Computed values

1. F-43m InAs(100) on F-43m InP(100), fit 2: r²SCAN+rVV10 with HSE06 band edges (remark: this method missed its lab check) conduction band offset Ec(InAs) − Ec(InP) -0.69 eV; vs measured: the interface of InP with InAs: conduction band offset 0.5 eV (InP's edge is the higher)